First-principles data

crystal  case  theory  remark  F-Cl bond distance [Å]  H···A distance as acceptor A in O–H···A [Å]  height relative to the topmost heavy atom of the surface before adsorption [Å]
OH-terminated amorphous InGaZnO4 (6.9 OH nm⁻²)  F atom (in ClF; bonded to Cl; accepting an H bond from O) of reacted ClF3 (split into ClF2O (with O from the slab, on In) and F (on In)), coverage 0.86 per nm²  r²SCAN+rVV10  one small patch, and a learned potential made the glass; the surface is metastable, as it has a lower form; other products may be lower  1.79  1.88  0.9